compound, symmetry, system, method, remark, result
trigonal BaSi2, -, external pressure of 4 GPa, MS2, doubtful, DOS near EF (about ±0.2 eV) 0.299 states/eV per atom
orthorhombic Ti3MoSi2, "Fmm2, no. 42", -, r2SCAN, -, DOS near EF (about ±0.2 eV) 0.727 states/eV per atom
In3AlSb2As2, R3m, -1.2% biaxial strain in the (0001) plane, PBEsol, -, DOS near EF (about ±0.2 eV) 0.039 states/eV per atom; strain energy per atom 2.771 meV/atom; half-trace of the in-plane stress tensor (compression negative) -1.260 GPa
orthorhombic MoCo2, "Cmcm, no. 63", -, PBEsol, -, DOS near EF (about ±0.2 eV) 1.106 states/eV per atom; Voigt–Reuss–Hill shear modulus 133.8 GPa; VRH-averaged elastic modulus E 347.1 GPa; isotropic Poisson ratio (VRH) 0.298; polycrystalline P-wave velocity 6.755 km/s; vt (polycrystal) 3.626 km/s
hexagonal Zr2CSb, "P63/mmc, no. 194", -, LAK, -, DOS near EF (about ±0.2 eV) 0.495 states/eV per atom
hexagonal YSi2, "P6/mmm, no. 191", +0.8% strain applied along the [0001] axis, MN12-SX, -, DOS near EF (about ±0.2 eV) 0.576 states/eV per atom; average Fermi velocity 7.110 10⁵ m/s
orthorhombic Cu2GeS2Se, "Imm2, no. 44", (001) in-plane biaxial strain of -0.5%, r2SCAN, -, DOS near EF (about ±0.2 eV) 0.036 states/eV per atom; strain energy per atom 0.282 meV/atom; half-trace of the in-plane stress tensor (compression negative) -0.480 GPa
orthorhombic CaLaCoCu, "Amm2, no. 38", -, vdW-DF3-opt1, -, DOS near EF (about ±0.2 eV) 0.721 states/eV per atom
tetragonal TaZnGaGe, "I-4m2, no. 119", -, PBEsol+SOC, -, DOS near EF (about ±0.2 eV) 0.407 states/eV per atom; average Fermi velocity 4.192 10⁵ m/s
tetragonal LaInN, "P4/nmm, no. 129", -, PBEsol, doubtful, DOS near EF (about ±0.2 eV) 0.767 states/eV per atom
CaMgYZn, P4mm, -, LAK, doubtful, DOS near EF (about ±0.2 eV) 0.671 states/eV per atom
orthorhombic Pt4AgTiCu4, "Pmmm, no. 47", external pressure of 5 GPa, PBEsol, -, DOS near EF (about ±0.2 eV) 0.501 states/eV per atom
rhombohedral Sc2In2S, "R-3m, no. 166", -, PBEsol+SOC, -, DOS near EF (about ±0.2 eV) 0.646 states/eV per atom
Ti2VMoC4, R3m, -, LDA, -, DOS near EF (about ±0.2 eV) 0.465 states/eV per atom
orthorhombic Zr2AuCu, "Cmmm, no. 65", -, PBEsol, -, DOS near EF (about ±0.2 eV) 1.001 states/eV per atom; average Fermi velocity 4.946 10⁵ m/s; Drude plasma energy ħω_p averaged over directions 6.641 eV; direction-averaged ρλ 6.444 10⁻¹⁶ Ω m²
orthorhombic LuCu4Ga, "Cmmm, no. 65", -, LDA, -, DOS near EF (about ±0.2 eV) 0.448 states/eV per atom